DFT results

| compound | system | theory | remark | IR intensity per cell with the field normal to the surface [km/mol] |
|---|---|---|---|---|
| α-cristobalite SiO2(101) with 4.9 single silanols per nm² | band of the O-H stretch of weakly hydrogen-bonded OH bonded to Hf and Si (one mode per cell) at the reacting site after the step Hf-O-H* + TiCl4 → Hf-O-TiCl3* + HCl (earlier: HfCl4 binds at O-H and loses Cl as HCl, then H2O replaces the grafted group's Cl with OH, releasing HCl (three times)), 1.6 nm² cell | r2SCAN+rVV10 | not checked against measurements; the product may have lower forms | 0.1 |